Relaxed structures from a DFT study of these cases:
- the Si-N pair (Si on Ru's site and interstitial N) in Ru (P63/mmc); 96-site supercell
- Si on Ru's site in Ru (P63/mmc); 96-site supercell
- interstitial N in Ru (P63/mmc); 96-site supercell

They can include metastable forms, forms that only their symmetry keeps from distorting, and reference structures, such as a clean host or a free molecule. Many lattices were held, and may come from another functional. Learned potentials proposed many of the starting structures, and made any amorphous part.

A supercell with Si in place of Ru and interstitial N (1 N, 95 Ru and 1 Si atoms), relaxed in r2SCAN:
97
Lattice="10.8325 0 0 -5.4162 9.3812 0 0 0 12.8055" pbc="T T T"
N 0 0.543 0.374
Ru 2.746 1.584 1.074
Ru 5.416 1.552 1.064
Ru 8.087 1.584 1.074
Ru -1.385 3.93 1.066
Ru 1.385 3.93 1.066
Ru 4.056 3.906 1.066
Ru 6.777 3.906 1.066
Ru 0 6.249 1.071
Ru 5.416 6.236 1.069
Ru -2.707 6.255 1.068
Ru 2.707 6.255 1.068
Ru -4.015 8.561 1.066
Ru -1.369 8.594 1.068
Ru 1.369 8.594 1.068
Ru 4.015 8.561 1.066
Si 0 1.937 1.367
Ru 1.365 0.795 3.22
Ru 4.061 0.787 3.206
Ru 6.771 0.787 3.206
Ru 9.467 0.795 3.22
Ru 2.713 3.133 3.208
Ru 5.416 3.132 3.2
Ru 8.119 3.133 3.208
Ru -1.363 5.483 3.211
Ru 1.363 5.483 3.211
Ru 4.061 5.476 3.203
Ru 6.771 5.476 3.203
Ru -2.716 7.827 3.204
Ru 0 7.824 3.199
Ru 2.716 7.827 3.204
Ru 5.416 7.833 3.209
Ru 0 3.207 3.31
Ru 0 1.568 5.333
Ru 2.713 1.574 5.342
Ru 5.416 1.569 5.336
Ru 8.119 1.574 5.342
Ru 4.065 3.913 5.335
Ru 6.768 3.913 5.335
Ru -2.71 6.263 5.338
Ru 0 6.265 5.338
Ru 2.71 6.263 5.338
Ru 5.416 6.263 5.331
Ru -4.064 8.602 5.343
Ru -1.353 8.605 5.334
Ru 1.353 8.605 5.334
Ru 4.064 8.602 5.343
Ru -1.377 3.931 5.371
Ru 1.377 3.931 5.371
Ru 1.356 0.783 7.468
Ru 4.066 0.782 7.471
Ru 6.767 0.782 7.471
Ru 9.476 0.783 7.468
Ru 0 3.132 7.473
Ru 2.711 3.13 7.468
Ru 5.416 3.126 7.471
Ru 8.122 3.13 7.468
Ru -1.354 5.482 7.475
Ru 1.354 5.482 7.475
Ru 4.065 5.473 7.469
Ru 6.768 5.473 7.469
Ru -2.705 7.815 7.467
Ru 0 7.82 7.47
Ru 2.705 7.815 7.467
Ru 5.416 7.819 7.467
Ru 0 1.564 9.593
Ru 2.719 1.568 9.588
Ru 5.416 1.556 9.603
Ru 8.113 1.568 9.588
Ru -1.36 3.903 9.602
Ru 1.36 3.903 9.602
Ru 4.06 3.905 9.603
Ru 6.773 3.905 9.603
Ru -2.708 6.245 9.598
Ru 2.708 6.245 9.598
Ru 5.416 6.246 9.599
Ru 0 6.253 9.611
Ru -4.054 8.589 9.588
Ru -1.351 8.593 9.601
Ru 1.351 8.593 9.601
Ru 4.054 8.589 9.588
Ru 1.39 0.744 11.704
Ru 9.443 0.744 11.704
Ru 4.05 0.775 11.733
Ru 6.783 0.775 11.733
Ru 0 3.129 11.714
Ru 2.707 3.118 11.735
Ru 5.416 3.12 11.734
Ru 8.126 3.118 11.735
Ru -1.355 5.462 11.734
Ru 1.355 5.462 11.734
Ru 4.059 5.46 11.738
Ru 6.773 5.46 11.738
Ru -2.692 7.794 11.717
Ru 0 7.816 11.742
Ru 2.692 7.794 11.717
Ru 5.416 7.771 11.702

A supercell with Si in place of Ru and interstitial N (1 N, 95 Ru and 1 Si atoms), relaxed in r2SCAN:
97
Lattice="10.8325 0 0 -5.4162 9.3812 0 0 0 12.8055" pbc="T T T"
Si 0 1.499 1.024
Ru -1.444 3.843 1.038
Ru 1.444 3.843 1.038
Ru -2.746 6.278 1.041
Ru 2.746 6.278 1.041
Ru 0 6.37 1.03
Ru 2.729 1.58 1.066
Ru 5.416 1.562 1.065
Ru 8.103 1.58 1.066
Ru 4.05 3.905 1.065
Ru 6.783 3.905 1.065
Ru 5.416 6.256 1.069
Ru -4.065 8.591 1.071
Ru -1.348 8.595 1.066
Ru 1.348 8.595 1.066
Ru 4.065 8.591 1.071
N 0 4.695 2.16
Ru 1.349 0.782 3.213
Ru 4.059 0.78 3.203
Ru 6.774 0.78 3.203
Ru 9.483 0.782 3.213
Ru 0 2.985 3.178
Ru 2.744 3.107 3.224
Ru 5.416 3.131 3.202
Ru 8.088 3.107 3.224
Ru -1.458 5.536 3.236
Ru 1.458 5.536 3.236
Ru 4.051 5.478 3.206
Ru 6.782 5.478 3.206
Ru -2.708 7.805 3.204
Ru 2.708 7.805 3.204
Ru 5.416 7.812 3.21
Ru 0 7.858 3.227
Ru 0 1.556 5.337
Ru 2.712 1.562 5.341
Ru 5.416 1.563 5.335
Ru 8.12 1.562 5.341
Ru -1.357 3.903 5.346
Ru 1.357 3.903 5.346
Ru 4.065 3.905 5.342
Ru 6.767 3.905 5.342
Ru 5.416 6.254 5.339
Ru -4.059 8.596 5.341
Ru -1.356 8.604 5.343
Ru 1.356 8.604 5.343
Ru 4.059 8.596 5.341
Ru -2.719 6.26 5.364
Ru 0 6.26 5.352
Ru 2.719 6.26 5.364
Ru 1.355 0.779 7.476
Ru 4.066 0.783 7.47
Ru 6.767 0.783 7.47
Ru 9.478 0.779 7.476
Ru 0 3.124 7.464
Ru 2.707 3.123 7.469
Ru 5.416 3.124 7.47
Ru 8.125 3.123 7.469
Ru -1.357 5.474 7.47
Ru 1.357 5.474 7.47
Ru 4.066 5.473 7.475
Ru 6.766 5.473 7.475
Ru -2.71 7.819 7.474
Ru 0 7.821 7.471
Ru 2.71 7.819 7.474
Ru 5.416 7.821 7.47
Ru 0 1.563 9.614
Ru 2.713 1.564 9.597
Ru 5.416 1.564 9.604
Ru 8.119 1.564 9.597
Ru -1.359 3.91 9.601
Ru 1.359 3.91 9.601
Ru 4.062 3.906 9.602
Ru 6.771 3.906 9.602
Ru -2.71 6.257 9.601
Ru 0 6.255 9.602
Ru 2.71 6.257 9.601
Ru 5.416 6.26 9.605
Ru -4.065 8.595 9.604
Ru -1.355 8.602 9.604
Ru 1.355 8.602 9.604
Ru 4.065 8.595 9.604
Ru 1.349 0.784 11.732
Ru 4.06 0.782 11.736
Ru 6.772 0.782 11.736
Ru 9.483 0.784 11.732
Ru 0 3.117 11.713
Ru 2.719 3.121 11.716
Ru 5.416 3.129 11.733
Ru 8.113 3.121 11.716
Ru -1.36 5.473 11.727
Ru 1.36 5.473 11.727
Ru 4.066 5.474 11.729
Ru 6.766 5.474 11.729
Ru -2.715 7.824 11.731
Ru 0 7.828 11.716
Ru 2.715 7.824 11.731
Ru 5.416 7.816 11.742

A supercell with Si in place of Ru and interstitial N (1 N, 95 Ru and 1 Si atoms), relaxed in r2SCAN:
97
Lattice="10.8325 0 0 -5.4162 9.3812 0 0 0 12.8055" pbc="T T T"
Si 0.038 1.585 1.116
Ru 2.715 1.575 1.067
Ru 5.411 1.568 1.089
Ru 8.113 1.588 1.09
Ru -1.367 3.918 1.072
Ru 1.368 3.909 1.067
Ru 4.059 3.907 1.07
Ru 6.774 3.915 1.076
Ru 2.709 6.247 1.089
Ru -2.705 6.256 1.06
Ru -0.001 6.25 1.073
Ru 5.423 6.255 1.076
Ru -4.061 8.584 1.072
Ru -1.358 8.6 1.073
Ru 1.352 8.599 1.083
Ru 4.078 8.577 1.09
Ru 1.349 0.782 3.208
Ru 4.058 0.785 3.203
Ru 6.769 0.784 3.203
Ru 9.487 0.787 3.203
Ru -0.002 3.123 3.208
Ru 2.71 3.128 3.2
Ru 5.414 3.13 3.207
Ru 8.123 3.135 3.206
Ru -1.356 5.474 3.201
Ru 1.354 5.467 3.203
Ru 4.063 5.469 3.207
Ru 6.776 5.476 3.206
Ru -2.708 7.815 3.201
Ru 0 7.817 3.201
Ru 2.71 7.815 3.203
Ru 5.422 7.812 3.206
Ru 0.002 1.565 5.316
Ru 2.711 1.567 5.338
Ru 5.411 1.565 5.337
Ru 8.123 1.568 5.338
Ru -1.353 3.915 5.335
Ru 1.359 3.909 5.338
Ru 4.056 3.906 5.336
Ru 6.768 3.912 5.331
Ru 2.707 6.249 5.337
Ru -2.707 6.255 5.341
Ru -0.002 6.252 5.329
Ru 5.418 6.251 5.331
Ru -4.057 8.597 5.335
Ru -1.357 8.598 5.329
Ru 1.352 8.598 5.335
Ru 4.065 8.596 5.338
Ru 9.483 0.785 7.449
Ru 8.127 3.137 7.433
Ru -0.01 7.812 7.447
Ru 5.426 7.815 7.433
Ru 1.356 0.781 7.462
Ru 4.057 0.782 7.462
Ru 6.762 0.783 7.453
Ru 0.001 3.129 7.462
Ru 2.702 3.124 7.474
Ru 5.41 3.13 7.465
Ru -1.353 5.472 7.469
Ru 1.352 5.467 7.462
Ru 4.062 5.466 7.465
Ru 6.767 5.471 7.467
Ru -2.708 7.819 7.469
Ru 2.705 7.81 7.453
Ru 0.03 1.581 9.593
Ru 2.709 1.558 9.606
Ru 5.379 1.582 9.577
Ru 8.127 1.681 9.567
Ru -1.367 3.899 9.607
Ru 1.35 3.913 9.606
Ru 4.062 3.908 9.605
Ru 6.781 3.902 9.6
Ru 2.705 6.213 9.577
Ru -2.709 6.254 9.596
Ru 0.003 6.267 9.603
Ru 5.416 6.267 9.6
Ru 1.262 8.546 9.574
Ru 4.165 8.543 9.567
Ru -4.077 8.594 9.607
Ru -1.341 8.596 9.603
N 8.171 0.027 10.681
Ru 1.341 0.782 11.733
Ru 4.071 0.789 11.741
Ru -0.006 3.115 11.733
Ru 2.712 3.129 11.738
Ru 5.417 3.117 11.738
Ru -1.349 5.472 11.735
Ru 1.365 5.476 11.741
Ru 4.054 5.478 11.738
Ru 6.767 5.47 11.736
Ru -2.707 7.822 11.735
Ru 6.678 0.839 11.77
Ru 9.575 0.837 11.832
Ru 8.122 3.17 11.762
Ru 2.712 7.709 11.77
Ru -0.031 7.8 11.761
Ru 5.452 7.794 11.762

A supercell with Si in place of Ru and interstitial N (1 N, 95 Ru and 1 Si atoms), relaxed in r2SCAN:
97
Lattice="10.8325 0 0 -5.4162 9.3812 0 0 0 12.8055" pbc="T T T"
N 1.014 0.978 1.067
Ru 2.823 1.639 1.067
Ru 5.44 1.555 1.067
Ru 8.039 1.564 1.067
Si -0.462 1.83 1.067
Ru 1.392 3.946 1.067
Ru 4.053 3.909 1.067
Ru 6.766 3.911 1.067
Ru -1.397 3.982 1.067
Ru -2.689 6.238 1.067
Ru -0.008 6.252 1.067
Ru 2.7 6.259 1.067
Ru 5.412 6.262 1.067
Ru -4.07 8.462 1.067
Ru 4.049 8.548 1.067
Ru -1.334 8.588 1.067
Ru 1.352 8.608 1.067
Ru 1.357 0.78 3.207
Ru 4.078 0.784 3.209
Ru 6.766 0.783 3.217
Ru 9.464 0.779 3.216
Ru -0.004 3.141 3.216
Ru 2.705 3.144 3.219
Ru 5.415 3.128 3.205
Ru 8.121 3.129 3.214
Ru -1.357 5.476 3.217
Ru 1.352 5.474 3.209
Ru 4.062 5.472 3.206
Ru 6.769 5.473 3.205
Ru -2.702 7.803 3.209
Ru 0 7.817 3.207
Ru 2.705 7.819 3.209
Ru 5.4 7.812 3.219
Ru 0.006 1.56 5.311
Ru 2.71 1.567 5.33
Ru 5.415 1.563 5.342
Ru 8.122 1.565 5.346
Ru -1.357 3.91 5.346
Ru 1.359 3.912 5.34
Ru 4.063 3.91 5.339
Ru 6.773 3.907 5.334
Ru -2.708 6.256 5.342
Ru 0.001 6.255 5.34
Ru 2.708 6.254 5.339
Ru 5.416 6.253 5.339
Ru -4.064 8.597 5.33
Ru -1.352 8.598 5.336
Ru 1.354 8.598 5.34
Ru 4.062 8.594 5.34
Ru 1.352 0.783 7.47
Ru 4.062 0.783 7.47
Ru 6.768 0.783 7.47
Ru 9.485 0.781 7.47
Ru 0.004 3.121 7.47
Ru 2.707 3.122 7.47
Ru 5.419 3.128 7.47
Ru 8.125 3.127 7.47
Ru -1.356 5.474 7.47
Ru 1.357 5.475 7.47
Ru 4.063 5.472 7.47
Ru 6.771 5.469 7.47
Ru -2.709 7.818 7.47
Ru 0 7.818 7.47
Ru 2.708 7.814 7.47
Ru 5.42 7.822 7.47
Ru 0.006 1.56 9.629
Ru 2.71 1.567 9.61
Ru 5.415 1.563 9.598
Ru 8.122 1.565 9.593
Ru -1.357 3.91 9.593
Ru 1.359 3.912 9.6
Ru 4.063 3.91 9.601
Ru 6.773 3.907 9.606
Ru -2.708 6.256 9.598
Ru 0.001 6.255 9.6
Ru 2.708 6.254 9.601
Ru 5.416 6.253 9.601
Ru -4.064 8.597 9.61
Ru -1.352 8.598 9.604
Ru 1.354 8.598 9.6
Ru 4.062 8.594 9.6
Ru 1.357 0.78 11.733
Ru 4.078 0.784 11.731
Ru 6.766 0.783 11.723
Ru 9.464 0.779 11.724
Ru -0.004 3.141 11.724
Ru 2.705 3.144 11.721
Ru 5.415 3.128 11.735
Ru 8.121 3.129 11.726
Ru -1.357 5.476 11.723
Ru 1.352 5.474 11.731
Ru 4.062 5.472 11.734
Ru 6.769 5.473 11.735
Ru -2.702 7.803 11.731
Ru 0 7.817 11.733
Ru 2.705 7.819 11.731
Ru 5.4 7.812 11.721
